Within HSE06 hybrid DFT, germanium disulfide [I41/amd, no. 141] is found to have a frequency of the lowest Γ-point optical mode (negative values denote imaginary frequencies) of -234.0 cm^-1.
AuGeSb [P3m1] was studied in r2SCAN meta-GGA, where its frequency of the lowest Γ-point optical mode (negative values denote imaginary frequencies) equals 91.53 cm^-1.